Pb₂K₂Se₃ in C2/c / r2SCAN+rVV10 / net magnetization: 0.0 Bohr magnetons per atom
Rb2Mn3Se4 in Ibam / r2SCAN+rVV10 / net magnetization: 0.0 Bohr magnetons per atom
sodium superoxide in P2₁/c / GGA-PBE / net magnetization: 0.3 Bohr magnetons per atom
Ga₂Pd₇ in P-1 / GGA-PBE / net magnetization: 0.0 Bohr magnetons per atom
vanadium dioxyfluoride in Cmcm / r2SCAN+rVV10 / net magnetization: 0.0 Bohr magnetons per atom
PbThF6 in Pc / r2SCAN+rVV10 / net magnetization: 0.0 Bohr magnetons per atom
Co₃Li₂F₈ in P4₃32 / r2SCAN+U (remark: the magnetic order is undecided) / net magnetization: 0.7 Bohr magnetons per atom
VCs₂P₂ in Ibam / r²SCAN (remark: the magnetic order is undecided) / net magnetization: 0.2 Bohr magnetons per atom
TaRu₂Si in I4/mmm / GGA-PBE / net magnetization: 0.0 Bohr magnetons per atom
ZnMn₂ in P6/mmm / GGA-PBE / net magnetization: 0.0 Bohr magnetons per atom
AlMgLiF₆ in R3 / r²SCAN / net magnetization: 0.0 Bohr magnetons per atom
V₂SBrCl in P-3m1 / r2SCAN+rVV10 / net magnetization: 0.0 Bohr magnetons per atom
La₃SbSe₃ in Cc / r2SCAN+rVV10 / net magnetization: 0.0 Bohr magnetons per atom
NaNi3TlS2 in R-3m / r2SCAN+rVV10 / net magnetization: 0.0 Bohr magnetons per atom
Ta₂LuB₆ in P6/mmm / GGA-PBE / net magnetization: 0.0 Bohr magnetons per atom
Na4LiAu3O4 in Cm / r2SCANh / net magnetization: 0.0 Bohr magnetons per atom
HfPbF₆ in R-3m / HSE / net magnetization: 0.0 Bohr magnetons per atom
CrMnLiF₆ in P4₂nm / HSE / net magnetization: 0.0 Bohr magnetons per atom; vs experiment: CrMnLiF6 (phase not stated): saturation moment per atom 0.456 μB (4.2 K)
AgNa₅O₄ in Cmcm / GGA-PBE / net magnetization: 0.0 Bohr magnetons per atom
cobalt oxyhydroxide in Pna2₁ / r2SCAN+rVV10 / net magnetization: 0.0 Bohr magnetons per atom
YRu4Sn6 in I-42m / r²SCAN / net magnetization: 0.0 Bohr magnetons per atom
PbCuPr in P6₃/mmc / r²SCAN (remark: 4f moments left out) / net magnetization: 0.0 Bohr magnetons per atom
Ru₂BaC₂ in I4/mmm / r²SCAN / net magnetization: 0.0 Bohr magnetons per atom
cesium strontium iodide in Pnma / r2SCAN+rVV10 / net magnetization: 0.0 Bohr magnetons per atom